First-principles data

DFT (r2SCAN) predicts that HfZrCdC (Amm2) (1 + 1 superlattice) has a mean interatomic distance between hafnium and its 2 nearest neighbouring atoms of 2.262 Å.